Within LAK on r2SCAN geometries, a Ga atom (bonded to 5 O at 1.84 to 2.00 Å) in amorphous In-Ga oxide (In:Ga = 2:1) (defect-free, quenched sample 7) (remark: such values missed their lab check; a learned potential made the glass) is found to have a quadrupole coupling C_Q of ⁷¹Ga of 8.9 MHz. Within B2GP-PLYP-D3(BJ)//ωB97X-D3(BJ), the gas-phase dissociative electron attachment e⁻ + Pt(C2Me2)(CO)2 → Pt(C2Me2)(CO)⁻ + CO (C2Me2: 2-butyne) (remark: not checked against measurements) is found to have a thermochemical threshold energy at 0 K of 0.69 eV. Ni on the Zr site (NiZr) in baddeleyite (ZrO2) (charge -2, spin 1, about C1 symmetry, nucleus: O with 3 Zr at 2.10 to 2.22 Å and 1 Ni at 2.27 Å, 2.27 Å from the atom with the most spin) was studied in r2SCAN on HSE06 geometries, where its quadrupole coupling eQVzz/h of ¹⁷O equals -0.68 MHz and its net spin on the atom (in its Voronoi cell) equals 0.032 electrons. Within r2SCAN+rVV10, the reaction Al-O + H2 → Al-H + H-O of one molecule with one Al-O bond in amorphous phase of HfAl2O5 (in the activated complex formed at one typical 1.82 Å bond, where the attacked Al has 5 O ligands and the departing O binds 3 Al at 98° and 132° to that bond) (remark: a learned potential made the glass; other bonds change too; the attacked bond doesn't fully break) is found to have a Bader charge of the attacked Al of 2.48 e, a Bader charge of the leaving O of -1.52 e, a Bader charge of the molecule's attacking H of -0.61 e and a Bader charge of the transferred H of 0.47 e. the surface reaction Al(CH3)3F(ads) + RuF4(ads) → Al(CH3)2F(ads) + Ru(CH3)F4(ads) on Al/Ru-terminated RuAl(110) was studied in harmonic transition-state theory on rev-vdW-DF2 (remark: this method missed its lab check on barriers; a bond is so stretched that an adsorbate may be little more than its pieces; the path may not begin at the reactant's pose; further bonds break past the saddle), where its log10 of the forward rate constant in s⁻¹ (200 °C, per site at unit coverages) equals 2.2, its log10 of the forward rate constant in s⁻¹ (300 °C, per site at unit coverages) equals 4.1 and its log10 of the forward rate constant in s⁻¹ (400 °C, per site at unit coverages) equals 5.5. HF attack on a SnF3-OSn(OH)3 cluster representing SnO2 with Sn–O bond rupture in aqueous medium (3 additional explicit water molecules, 1 M etchant, pathway in which the metal first binds the incoming group) was studied in PBE0-D3(BJ)/SMD//B3LYP-D4 (remark: this method missed its lab check; includes the metal's uptake of water; the metal may hold too few waters; forms with a further bridge, which can be much lower, were left out), where its Gibbs energy of the reactant complex relative to the separated reactants (25 °C) equals -126.3 kJ/mol, its Gibbs energy of the first transition state relative to the separated reactants (Sn-F forms and H transfer, 25 °C) equals -85.5 kJ/mol, its Gibbs energy of the intermediate relative to the separated reactants (with the bond whole and a new group other than water on the metal, 25 °C) equals -156.8 kJ/mol, its Gibbs energy of the second transition state relative to the separated reactants (Sn-O breaks, 25 °C) equals -91.5 kJ/mol and its Gibbs energy of the product complex relative to the separated reactants (25 °C) equals -133.7 kJ/mol. Within transition-state theory on r2SCAN+rVV10, the reaction Si-O + HF → Si-F + H-O of one molecule with one Si-O bond in amorphous phase of Na2Si2O5 (at a typical Si–O–Si linkage of 130°, breaking bond 1.64 Å, target Si bonded to 4 O, leaving O to 2 Si) (remark: not checked against measurements; a learned potential made the glass; other bonds change too; the search is unsure in glasses with a metal; the highest of 2 saddles; includes the molecule's move from another atom, where it may react more easily; no tunnelling or back reaction) is found to have a log10 of the rate constant in s⁻¹ (once the molecule is beside the bond, 400 °C) of -0.9 and a log10 of the rate constant in s⁻¹ (once the molecule is beside the bond, 900 °C) of 5.1. Within rev-vdW-DF2, the band of the symmetric Si-Cl stretch of Cl bonded to Si (mixed with the motion of the slab's own bonds; Si-Si stretch of Si bonded to three Cl and Si; the lower in wavenumber of 2 such; one mode per cell) at the reacting site after the step SiCl4(g) → SiCl3* + Cl* (at two bonded surface atoms (bare Si and bare Si)) on Si(110) covered with hydrogen except at the reacting site (supercell cross-section 1.3 nm²) (remark: the product may have lower forms; less sure, as it couples to atoms that were held) is found to have a harmonic wavenumber of 368 cm-1. The reaction SiH(NMe2)3 → SiH(NMe2)2* + NMe2* (dissociative adsorption) on bare anatase TiO2(101) (1.16 nm² cell) was studied in r2SCAN+rVV10 (remark: not checked against measurements), where its adsorption energy before reaction (negative if bound) equals -1.47 eV, its reaction energy (from the separated reactants to the product) equals -1.53 eV and its reaction energy (from the separated reactants to the product, at the best site found) equals -2.00 eV. Hf on Si's site in Pd2Si (P-62m) (the lowest of the inequivalent sites) was studied in r2SCAN, where its Bader charge of Hf equals 1.82 e, its magnetic moment of Hf equals 0 μB, its relaxation volume equals 10.7 Å³ and its shortest Hf-Pd distance equals 2.57 Å. Within PBEsol on rescaled r2SCAN geometries, an additional B atom in a-Ti35Si22N43 (in one cell, at the highest saddle of the easiest endless path, with nearby atoms Si 1.89, Si 2.00, Ti 2.08, Si 2.12 Å away, without zero-point energy) (remark: not checked against measurements; for H in metallic glasses such barriers are mostly above the measured ones; a learned potential made the glass) is found to have an activation energy of permeation (per atom, from α-rhombohedral B) of 2.25 eV and an activation energy of diffusion of 2.22 eV. Within r2SCAN, a Zn atom (bonded to 4 O; 3.08 Å from the defect) at interstitial H (charge -1; as H on metal; nearest metals Zn at 1.7 Å, Zn at 1.7 Å, Zn at 1.9 Å, Zn at 3.1 Å and Zn at 3.2 Å) in amorphous In-Zn oxide (In:Zn = 1:5) (remark: not checked against measurements; a learned potential made the glass; usually not the lowest form at this charge; without the cell's charged background, about 0.2 eV higher per unit of positive charge; with the core hole its sign may differ) is found to have an initial-state Zn 1s binding-energy shift (relative to its element's mean in the defect-free film) of 0.01 eV and an initial-state Zn 1s binding-energy shift (relative to the same atom without the defect) of 0.19 eV. Within B2GP-PLYP-D3(BJ)//ωB97X-D3(BJ), the gas-phase ion-pair formation e⁻ + CrCp(CO)2(NO) → Cr(CO)2(NO)⁺ + Cp⁻ + e⁻ (remark: not checked against measurements; the double hybrid and the other functionals disagree; a ground state's spin is unsure) is found to have a thermochemical threshold energy at 0 K of 11.55 eV. Within LDA, Hf0.5Zr0.5O2, tetragonal, S.G. P42/nmc, cation sites 9.38% Ga and 9.38% P (zero stress, one Hf13Zr13Ga3P3O64 special quasirandom structure (SQS)) (remark: the same calculation in r2SCAN+rVV10 missed its lab check; the tetragonal cell is distorted, and is tetragonal only on average) is found to have a mean static permittivity (at fixed strain) of 24.8, a lowest principal static permittivity (at fixed strain) of 22.1, a middle principal static permittivity (at fixed strain) of 24.8 and a highest principal static permittivity (at fixed strain) of 27.5. Within r2SCAN molecular dynamics, the recoil ejection of TiF from the surface of initially adsorbate-free TiN(100) slab with F added at an areal density of 2.8 nm⁻² (0.71 nm² cell, 0 K, one simulation of a 8.526 eV kick along the outward normal to the whole TiF unit, which is anchored by 5 Ti-N bonds and whose Ti sits 1.82 Å below the top atom) is found to have a force pulling the TiF back (at 153.4 fs) of 0.35 eV/Å. An O atom (bonded to 2 In and 1 Zn; 3.70 Å from the defect) at interstitial H (charge -1; as H on metal; nearest metals Zn at 1.7 Å, In at 2.0 Å, Ga at 3.0 Å, In at 3.3 Å and Zn at 3.4 Å) in a-In–Ga–Zn–O with cation ratio In:Ga:Zn = 3:2:1 was studied in LAK on r2SCAN geometries (remark: such values missed their lab check; a learned potential made the glass; usually not the lowest form at this charge; includes a lasting rearrangement of the glass), where its quadrupole coupling C_Q of ¹⁷O equals 4.03 MHz. Within rev-vdW-DF2, CH2CH2OH adsorbed on Rh(111) precovered with 1.3 hfac per nm² (1.57 nm² cell, hfac: hexafluoroacetylacetonate) (remark: this method missed its lab check on clean surfaces) is found to have a formation energy (against CH4(g), H2O(g) and H2(g)) of 1.03 eV. a bilayer of GaSe-type Ga2SeTe (Se-Ga-Ga-Te from the bottom) on ZrSe2 sliding from AbC AbbA to AbC BccB stacking (site order bottom to top, uppercase = anion, coherently strained layers) was studied in optB86b-vdW (remark: not checked against measurements), where its lattice constant equals 3.848 Å. An In atom (neighbours O at 2.07, 2.10, 2.17 and 2.21 Å; H at 1.82 Å; nearest metal Zn at 3.13 Å; 1.82 Å from the defect) at an O vacancy holding two H (charge 0; as two H on metals; the missing O was bonded to 1 In and 3 Zn; nearest metals In at 2.0 Å, Zn at 2.1 Å, Zn at 2.1 Å, Zn at 2.3 Å and In at 3.3 Å) in a-In-Zn-O (cation ratio In:Zn = 1:3) was studied in HSE06 ΔSCF on r2SCAN geometries (remark: not checked against measurements; a learned potential made the glass), where its core-level In 3d binding-energy shift (relative to its element's mean in the defect-free film) equals -0.09 eV. The band of the Si-O stretch of OH bonded to Si (the lower in wavenumber of 2 such; one mode per cell) at the reacting site before the step O-SiHCl2* + H2O → O-SiHCl(OH)* + HCl (earlier: SiHCl3 binds at O-H and loses Cl as HCl) on amorphous SiO2 with 4.1 OH per nm² (1.5 nm² cell) was studied in rev-vdW-DF2 (remark: not checked against measurements; one small patch, and a learned potential made the glass), where its infrared intensity (per cell, field normal to the surface) equals 19 km/mol. Within r2SCAN, V on Ta's site in Ta2N (P-31m) (rich limits set by the pure elements or spontaneous vacancies, ignoring other compounds) (remark: not checked against measurements) is found to have a solution energy (Ta-rich, V from bulk V) of 0.19 eV and a solution energy (N-rich, V from bulk V) of -1.35 eV. A Zn atom (bonded to 4 O; to 5 O without the defect; 2.26 Å from the defect) at an O vacancy (charge 0; the missing O was bonded to 2 Ga and 1 Zn; nearest metals Ga at 1.6 Å, Ga at 1.6 Å, Zn at 2.3 Å, Ga at 2.9 Å and Ga at 3.2 Å) in amorphous Ga-Zn oxide (Ga:Zn = 5:1) was studied in LAK on r2SCAN geometries (remark: such values missed their lab check; a learned potential made the glass), where its quadrupole coupling C_Q of ⁶⁷Zn equals -14.4 MHz. Within HSE06, C on B's site next to C on B's site in BN (F-43m) (in its lowest form at each charge) (remark: not checked against measurements) is found to have a transition level above valence band (+1/0) of 4.11 eV, a pressure coefficient of the transition level's height above the valence band (+1/0) of 16 meV/GPa and a pressure coefficient of the transition level's depth below the conduction band (+1/0) of -13 meV/GPa. Within LDA, Si-doped wurtzite AlN with Si on 6.25% of cation sites and charge-compensating vacancies on 2.08% of cation sites ((0001) thin film, +1% epitaxial strain, one Al44Si3N48 SQS supercell, lowest unconstrained path found for ferroelectric switching of 48 f.u.) (remark: not checked against measurements) is found to have a switching barrier of 67.4 meV per formula unit. magnesium-doped SiGe (F-43m) with a dopant concentration of 7.3×10²⁰ atoms/cm³ (3.12% of the silicon replaced) (ordered alloy, neutral dopants in a periodic supercell, undoped r2SCAN lattice parameters, without SOC) was studied in LAK on r2SCAN geometries (remark: not checked against measurements; its carriers are neither clearly free nor bound; the valence band edge is ill-defined), where its shift on doping of the lowest level into which the valence band edge splits (minority spin) equals -0.446 eV, its spectral weight of the lowest level into which the valence band edge splits (minority spin) equals 34 %, its shift on doping of the second-lowest level into which the valence band edge splits (minority spin) equals 0.400 eV and its spectral weight of the second-lowest level into which the valence band edge splits (minority spin) equals 64 %. Within r2SCAN, F-43m AlP with [Sn_Al] = 1.5×10²¹ cm⁻³ (6.25% of Al sites) (neutral dopants in a periodic supercell, undoped r2SCAN lattice parameters, without SOC) (remark: the same calculation in HSE06 missed its lab check) is found to have an optical effective mass (undoped host with as many electrons in rigid bands) of 0.458 m_e and a unscreened plasma energy (undoped host with as many electrons in rigid bands) of 2.14 eV. Within rev-vdW-DF2, the band of the bend of CH bonded to two C and Ru (mixed with the bend of CH bonded to two C and two Ru; the 2nd highest in wavenumber of 6 such; one mode per cell) at the reacting site before the step C5H5* → C5H4* + H* (earlier: Cp is adsorbed alone) on clean Ru(0001) (supercell cross-section 1.0 nm²) (remark: such values missed their lab check in r2SCAN+rVV10) is found to have a harmonic wavenumber of 1210 cm-1. Within r2SCAN, a Mo2C(0 0 1) slab (#60) (ζ-Fe2N-type structure, axes a < c < b, 15.6 Å slab, relaxed in the 1×1 cell, a cut that shares one atomic plane's atoms between the two sides, with C outermost on both sides, for the Mo atom 0.81 Å below the outermost atom) is found to have an outward displacement from the bulk site of -0.09 Å, a lateral displacement from the bulk site of 0.23 Å, a Bader charge of 0.62 e and a shortest Mo-C distance of 2.012 Å. the second intermediate in the aqueous cleavage of the Sn-O bond of SnF3-OSi(OH)3 (a cluster model of a silicate of Sn) by F⁻ (3 further explicit waters, etchant at 1 mol/L, a path on which the metal first binds the new group; at this point: with the bond whole and a new group other than water on the metal) was studied in B3LYP-D4/C-PCM, where its Sn-O distance (bond to the leaving group) equals 2.199 Å. He bound to the Rh vacancy in RhSi (#62) was studied in PBEsol on rescaled r2SCAN geometries (remark: not checked against measurements), where its log10 of the vacancies per host atom needed to trap half of the He (100 °C) equals -29.9, its log10 of the vacancies per host atom needed to trap half of the He (400 °C) equals -16.8 and its log10 of the vacancies per host atom needed to trap half of the He (800 °C) equals -10.8. An H atom (neighbours Ga at 1.71 Å (which has 4 O), Ga at 1.74 Å (4 O); nearest O at 2.27 and 2.34 Å) at an O vacancy with one H 2.9 Å away (charge -1; as H on metal; the missing O was bonded to 4 Ga; the metals nearest to the vacant site are Ga at 1.4 Å, Ga at 1.5 Å, Ga at 2.4 Å, Ga at 3.5 Å and Ga at 3.8 Å) in amorphous In-Ga oxide (In:Ga = 1:5) was studied in LAK on r2SCAN geometries (remark: such values missed their lab check, which had only other elements; a learned potential made the glass; metals trap two of the electrons, and in HSE06 such forms are almost never as stable as charge +1), where its quadrupole coupling C_Q of ²H equals 0.048 MHz and its field-gradient asymmetry η equals 0.88. The S-vacancy pair (SP–VIn) in InP (charge 0, spin 1, about Cs symmetry, nucleus: In with 4 P at 2.55 to 2.57 Å, 2.55 Å from the atom with the most spin, mean of 2 alike) was studied in PBEsol on HSE06 geometries (remark: the ground state is unsure; the isotropic part lacks core polarization), where its isotropic ¹¹⁵In hyperfine coupling a equals -32.9 MHz and its axial ¹¹⁵In hyperfine coupling b (A∥ = a + 2b) equals 1.62 MHz.